DFT results

Sc3Zr (space group Cmmm) by BLYP -> heat of formation 0.03 eV/atom
In2GaAl2P3Sb2 (space group Cm) by HSE06 hybrid DFT -> heat of formation -0.38 eV/atom
Cu3NbSe3Te (space group R3m) by OFR2 -> heat of formation -0.49 eV/atom
Rb2TeO2F4 (space group I4/m) by SevenNet-l3i5 (machine-learned potential) -> heat of formation -2.11 eV/atom
Ta2WN3 (space group Amm2) by r2SCAN meta-GGA -> heat of formation -0.94 eV/atom
ordered Cd0.625Hg0.375S (space group P3m1) by TPSS (remark: doubtful: it includes the strain energy of another functional's geometry) -> heat of formation -0.42 eV/atom
Cd2Mg3ZnTe6 (space group P1) by DFT-LDA (remark: doubtful: it includes the strain energy of another functional's geometry) -> heat of formation -0.59 eV/atom
ZnB2O4 (space group Cccm) by HSE06 hybrid DFT -> heat of formation -2.02 eV/atom